Calculated properties

Crystal, Symmetry, System, Theory, Result
BaTl2Se, P4/mmm, no spin, r²SCAN+rVV10, density 7.97 g/cm³; cohesive energy 3.50 eV/atom; states at Fermi level 0.322 per eV per atom
brannerite-type MgV₂O₆, -, -, r²SCAN+rVV10, "lowest optical vibration at Γ 173 cm⁻¹; highest vibration at Γ, with the longitudinal shift 1001 cm⁻¹"
Cu2TeSe, P4mm, -, isotropic Eliashberg theory in PBEsol, superconducting temperature by isotropic Eliashberg theory 0.5 K
MgGa₂, "P6₃/mmc, no. 194", -, rev-vdW-DF2, density 4.75 g/cm³; energy above competing phases 0 meV/atom; states at Fermi level 0.29 per eV per atom
YAg, "Cmcm, no. 63", -, r²SCAN+rVV10, net magnetic moment 0.0 μB/atom
CsLaO₂, "P6₃/mmc, no. 194", -, r²SCAN, "strongest infrared line 188 cm⁻¹; strength of the strongest infrared line 2195 km/mol per formula unit; strength per volume of all the infrared lines 34.89 km/mol per Å³; share of the strongest infrared line in the strength of all 74 %; highest vibration at Γ, without the longitudinal shift 431 cm⁻¹"
Cs₂SnP₂, "Ibam, no. 72", -, r²SCAN+rVV10, static dielectric constant 10
LiGaH₄, "Cmcm, no. 63", -, PBEsol, net magnetic moment 0.0 μB/atom
chalcopyrite CdSiAs2, I-42d, -, "a calculation of effective masses (r²SCAN on HSE06's structure, without spin-orbit coupling)", "hole mass in the lightest direction 0.18 mₑ; hole mass in the heaviest direction 0.46 mₑ; holes' distance to the next band at their edge 0.27 eV; electrons' least distance to the next band, among the states near their edge 0.31 eV; holes' least distance to the next band, among the states near their edge 0.20 eV; distance from the electrons' edge to the other spin's 0.00 eV"
InBi, "P4/nmm, no. 129", -, PBEsol, formation energy 0.0 eV/atom
L12 Ni₃Si, -, -, r²SCAN, phonon-limited resistivity at 300 K along the best direction in r2SCAN 36.36 μΩ cm; ratio of the highest to the lowest resistivity by direction in r2SCAN 1; phonon-limited resistivity at 77 K by Ziman's formula 5.07 μΩ cm; rise of the phonon-limited resistivity with temperature at 300 K in r2SCAN 0.37 % per K; Drude lifetime of the electrons at 300 K in r2SCAN 34.7 fs; plasma energy in r2SCAN 1.97 eV
PtSnS, "Pca2₁, no. 29", -, r²SCAN+rVV10, volume 19 Å³/atom
ReSnAs, "C2/m, no. 12", -, r²SCAN+rVV10, formation energy 0.0 eV/atom
double perovskite Ba₂MgOsO₆, -, -, r²SCAN, least plasma energy over polarisations 1.60 eV; share of sunlight that a flat surface absorbs 79 %; transmittance of daylight through a film 200 nm thick 37 %; reflectance at 633 nm 18 %; plasmonic quality −ε1/ε2 at 633 nm 0.00; contrast of the reflectance between polarisations at 633 nm 0 points
Ga₃GeS₃, "R3̄m, no. 166", -, "r²SCAN+D4, averaged at 300 K", mean hole mass 0.37 mₑ
NaTl-type LiCd, "Fd3̄m, no. 227", -, r²SCAN, density 5.34 g/cm³; energy above competing phases -16 meV/atom; cohesive energy 1.59 eV/atom; states at Fermi level 0.31 per eV per atom